Simulation summary

According to r2SCAN, cubic calcium metatantalate has a crystal density of 7.02 g/cc, a decomposition energy ΔEd (compound minus competing phases) of 87 meV/atom and a cohesive energy (E_coh) of 7.10 eV/atom. At the derived from HSE06, and from the study of doping limits (r²SCAN+rVV10, against HSE06's band edges) level, SmGaTe2 (R-3m) shows a separation of the n-type and p-type Fermi-level pinning energies of -0.22 eV. At the r²SCAN+rVV10 level, OsSbTe (P-1) (no spin) shows a computed E_gap of 0.4 eV. According to r2SCAN, gold(I) sulfide (Pn-3m) has a shallow-donor binding energy in the hydrogenic effective-mass approximation of 76.9 meV, a donor Bohr radius of 13.4 angstrom and an effective static dielectric constant seen by a point charge of 6.9. According to r2SCAN, CuHgTe₂ (I-42d) has a G-modulus of 11 GPa and a modulus of elasticity in tension of 32 GPa. At the r2SCAN level, CaAcIn(10-13) (P6₃/mmc) shows a surface formation energy of 0.8 J/m². According to r2SCAN, SrRh₄As₃ (P4/mmm) has a B0 of 108 GPa. According to r²SCAN+rVV10, NaLaCu₂P₂ (P-3m1) has an average volume per atom of 19 Å^3/atom.